Computed values

DFT (r2SCAN) gives CuAuSi2 in #10 an elastic constant (C11) of 114 GPa, an elastic constant (C12) of 59.5 GPa, an elastic constant (C13) of 72.1 GPa, an elastic constant (C22) of 305 GPa, an elastic constant (C23) of 109 GPa and an elastic constant (C33) of 176 GPa.

DFT (r2SCAN) gives PdTi4Se8 in #166 an elastic constant (C11) of 117 GPa, an elastic constant (C12) of 33.3 GPa, an elastic constant (C13) of 27.0 GPa, an elastic constant (C33) of 58.3 GPa, an elastic constant (C44) of 0.6 GPa and an elastic constant (C14) of 0.0 GPa.

DFT (r2SCAN) predicts that MoFe2Ni in P4/mmm has a nearest neighbours (Fe–Fe) of 2.54 Å and a nearest neighbours (Mo–Ni) of 2.54 Å.

hybrid DFT (HSE06) gives AmI3O9 in #14 a computed band gap of 3.35 eV.

DFT (r2SCAN) gives Sc3IrZn in Cmcm an absorption of a small sphere in water (400 to 700 nm) of 21 μm²/μm³ and an absorption of a small sphere in water (700 to 1350 nm) of 5.8 μm²/μm³.

DFT (r2SCAN) predicts that LaSc2Pd2 in #139 has a permittivity at 633 nm (ε1) of -5.1 and a permittivity at 633 nm (ε2) of 14.

DFT (r2SCAN) gives Nb2(PO4)3 in #15 an elastic constant (C11) of 191 GPa, an elastic constant (C12) of 86.9 GPa, an elastic constant (C13) of 75.8 GPa, an elastic constant (C22) of 172 GPa, an elastic constant (C23) of 73.8 GPa and an elastic constant (C33) of 69.0 GPa.

DFT (r2SCAN) gives V2RhPt in #123 an interband ε2 (0.5 eV) of 39, an interband ε2 (0.75 eV) of 35, an interband ε2 (1 eV) of 28, an interband ε2 (1.25 eV) of 27, an interband ε2 (1.5 eV) of 37 and an interband ε2 (2 eV) of 42.

r²SCAN shifted to the HSE06 gap predicts that alpha-calcium borohydride in #70 has a refractive index at 589 nm (along a) of 1.62, a refractive index at 589 nm (along b) of 1.65 and a refractive index at 589 nm (along c) of 1.64.

DFT (r2SCAN) gives YMo2SiC in #63 a plasma frequency of 3.31 eV, a rms Fermi velocity of 3.96 ×10⁵ m/s, a resistivity times mean free path of 19.2 ×10⁻¹⁶ Ω m², a lowest plasma frequency of 1.82 eV, a highest plasma frequency of 4.69 eV and a resistivity times mean free path along best axis of 10.6 ×10⁻¹⁶ Ω m².

DFT (r2SCAN) predicts that Zr5Ge2Sb in #140 has a bulk modulus of 125 GPa.

hybrid DFT (HSE06) predicts that Fe2MoO4 in C2/m has a sizes of the largest moments within atomic spheres (Fe) of 3.76 μB and a sizes of the largest moments within atomic spheres (Mo) of 1.70 μB.

DFT (r2SCAN) predicts that Cs2TiW3O12 in #166 has a nearest neighbours (W–O) of 1.87 Å, a nearest neighbours (Ti–O) of 1.95 Å and a nearest neighbours (Cs–O) of 3.21 Å.

r²SCAN+rVV10 predicts that C7H8Br2 in #2 has an elastic constant (C44) of 6.1 GPa, an elastic constant (C55) of 5.0 GPa, an elastic constant (C66) of 5.3 GPa, an elastic constant (C14) of 2.8 GPa, an elastic constant (C15) of 0.0 GPa and an elastic constant (C16) of 0.2 GPa.

hybrid DFT (HSE06) gives RbCoAsO4 in #148 a sizes of the largest moments within atomic spheres (Co) of 2.64 μB.

GW (G0W0@r²SCAN) predicts that PrTaO4 in P21/c (remark: 4f levels left out) has a computed band gap of 5.61 eV.